Computed values

We ran PBEsol on CuAlCo2 (space group P4mm) and found that its orbital moment of the most magnetic element is 0.053 μB, its shear modulus (Hill average) is 74.90 GPa, its Young's modulus (Hill average) is 197.2 GPa, its elastic constant C11 is 265.2 GPa, its elastic constant C12 is 113.8 GPa and its elastic constant C13 is 167.1 GPa.
When FeIr2Rh (space group I-4m2) is calculated with r2SCAN (remark: doubtful), the orbital moment of the most magnetic element is 0.078 μB.
We ran PBEsol on SnAlFe (space group I4mm) (+0.75% biaxial strain in the (001) plane) and found that its orbital moment of the most magnetic element is 0.043 μB, its energy relative to the unstrained cell is 0.767 meV/atom and its mean in-plane stress, positive in tension is 1.147 GPa.
We ran LDA on Fe2Ga3 (space group P-3m1) and found that its orbital moment of the most magnetic element is 0.064 μB, its Poisson's ratio (Hill average) is 0.291, its longitudinal speed of sound in a polycrystal is 5.223 km/s, its transverse speed of sound in a polycrystal is 2.836 km/s and its elastic Debye temperature is 395.3 K.
When murdochite-type MnMg6O8 (-1% uniaxial strain along [001]) is calculated with PBEsol (remark: doubtful: the differences between the cells may be largely numerical noise or rounding), the orbital moment of the most magnetic element is -0.016 μB.
When TaCo (space group Pm-3m) is calculated with SOGGA (remark: not the ground state), the orbital moment of the most magnetic element is 0.106 μB.
When Fe2PtAgNi4 (space group P4/mmm) is calculated with LDA, the orbital moment of the most magnetic element is 0.086 μB, the Poisson's ratio (Hill average) is 0.315, the longitudinal speed of sound in a polycrystal is 5.589 km/s, the transverse speed of sound in a polycrystal is 2.905 km/s and the elastic Debye temperature is 426.6 K.
We ran PBEsol on B2 PdMn (+1.2% biaxial strain in the (001) plane) (remark: not the ground state) and found that its orbital moment of the most magnetic element is 0.006 μB and its mean in-plane stress, positive in tension is -1.173 GPa.
We ran LDA on Pd2Co (space group Immm) and found that its orbital moment of the most magnetic element is 0.101 μB.
We ran LDA on Fe3SnS2 (space group P63/mmc) and found that its orbital moment of the most magnetic element is 0.061 μB and its Poisson's ratio (Hill average) is 0.333.
When VMnIrRh (space group Pmmm) (+4.5% biaxial strain in the (001) plane, other dimensions held) is calculated with PBEsol (remark: doubtful), the orbital moment of the most magnetic element is 0.040 μB, the energy relative to the unstrained cell is 86.74 meV/atom and the mean in-plane stress, positive in tension is 21.17 GPa.
When Co2PtPd (space group Pmmm) (on the lattice of Co2PtCu) is calculated with PBEsol, the orbital moment of the most magnetic element is 0.064 μB.
We ran PBEsol on ZnCoRhTa (space group F-43m) (+3.6% biaxial strain in the (110) plane, other dimensions held) and found that its orbital moment of the most magnetic element is 0.040 μB, its energy relative to the unstrained cell is 48.08 meV/atom and its mean in-plane stress, positive in tension is 14.86 GPa.
When Cu2Co (space group P-3m1) (+3% biaxial strain in the (0001) plane, other dimensions held) is calculated with LDA, the orbital moment of the most magnetic element is 0.092 μB.
When Mn3CdGe2 (space group P6/mmm) is calculated with r2SCAN (remark: doubtful), the orbital moment of the most magnetic element is -0.003 μB.
When CoV (space group Pm-3m) (-1.5% uniaxial strain along [111]) is calculated with PBEsol, the orbital moment of the most magnetic element is 0.037 μB, the energy relative to the unstrained cell is 2.378 meV/atom and the uniaxial stress, positive in tension is -4.157 GPa.
When Pd6CoFe (space group P4/mmm) is calculated with rVV10, the orbital moment of the most magnetic element is 0.084 μB, the Poisson's ratio (Hill average) is 0.331, the longitudinal speed of sound in a polycrystal is 4.854 km/s, the transverse speed of sound in a polycrystal is 2.439 km/s and the elastic Debye temperature is 330.8 K.
We ran PBEsol on CrRh3 (space group Pm-3m) (-1% biaxial strain in the (001) plane) and found that its orbital moment of the most magnetic element is -0.002 μB, its energy relative to the unstrained cell is 4.016 meV/atom and its mean in-plane stress, positive in tension is -5.012 GPa.
When FeCu2Ga (space group P4/mmm) is calculated with r2SCAN (remark: doubtful), the orbital moment of the most magnetic element is 0.041 μB.
We ran rVV10 on NiCo4Fe (space group P6/mmm) and found that its orbital moment of the most magnetic element is 0.062 μB, its Poisson's ratio (Hill average) is 0.334, its longitudinal speed of sound in a polycrystal is 5.861 km/s, its transverse speed of sound in a polycrystal is 2.923 km/s and its elastic Debye temperature is 434.4 K.
We ran PBEsol on GaPdRhNi (space group F-43m) (+2% biaxial strain in the (001) plane, other dimensions held) and found that its orbital moment of the most magnetic element is 0.085 μB, its energy relative to the unstrained cell is 12.71 meV/atom and its mean in-plane stress, positive in tension is 7.753 GPa.
When TiOsFeAl (space group F-43m) (+3.6% biaxial strain in the (001) plane, other dimensions held) is calculated with LDA, the orbital moment of the most magnetic element is 0.077 μB, the energy relative to the unstrained cell is 49.66 meV/atom and the mean in-plane stress, positive in tension is 16.10 GPa.
We ran LDA on Pt5MnSb (space group P4/mmm) and found that its orbital moment of the most magnetic element is 0.057 μB, its Poisson's ratio (Hill average) is 0.337, its longitudinal speed of sound in a polycrystal is 4.412 km/s, its transverse speed of sound in a polycrystal is 2.188 km/s and its elastic Debye temperature is 289.4 K.
We ran PBEsol on PdCo (space group Pmma) (+1.5% biaxial strain in the (001) plane) and found that its orbital moment of the most magnetic element is 0.099 μB, its energy relative to the unstrained cell is 6.229 meV/atom and its mean in-plane stress, positive in tension is 5.086 GPa.
When Co3Pt (space group Pm-3m) (-2.4% biaxial strain in the (110) plane, other dimensions held) is calculated with PBEsol, the orbital moment of the most magnetic element is 0.064 μB, the energy relative to the unstrained cell is 26.64 meV/atom and the mean in-plane stress, positive in tension is -15.40 GPa.
We ran PBEsol on full-Heusler Co2CrGe (-1.5% biaxial strain in the (110) plane) and found that its orbital moment of the most magnetic element is -0.009 μB and its mean in-plane stress, positive in tension is -6.993 GPa.
When FeCoIn (space group I4mm) is calculated with WC, the orbital moment of the most magnetic element is 0.084 μB.
We ran rVV10 on Mn3Sn (space group Fm-3m) (-4.5% uniaxial strain along [001]) (remark: not the ground state; doubtful) and found that its orbital moment of the most magnetic element is 0.021 μB, its energy relative to the unstrained cell is 6.474 meV/atom and its uniaxial stress, positive in tension is -4.203 GPa.
We ran PBEsol on quaternary Heusler CoFeCrGe (+1.6% biaxial strain in the (001) plane, other dimensions held) and found that its orbital moment of the most magnetic element is -0.008 μB, its energy relative to the unstrained cell is 8.322 meV/atom and its mean in-plane stress, positive in tension is 7.311 GPa.
When BaCo2Si (space group P63/mmc) (-3.6% biaxial strain in the (0001) plane) is calculated with r2SCAN (remark: doubtful), the orbital moment of the most magnetic element is 0.047 μB, the energy relative to the unstrained cell is 50.77 meV/atom and the mean in-plane stress, positive in tension is -11.14 GPa.
When Ni2PtCoRu2 (space group P4mm) (on the lattice of Fe2CoPtNi2) is calculated with r2SCAN (remark: doubtful), the orbital moment of the most magnetic element is 0.069 μB.
We ran LDA on CaCrIrGe2 (space group I-4m2) and found that its orbital moment of the most magnetic element is 0.090 μB, its Poisson's ratio (Hill average) is 0.304, its longitudinal speed of sound in a polycrystal is 4.761 km/s, its transverse speed of sound in a polycrystal is 2.525 km/s and its elastic Debye temperature is 326.9 K.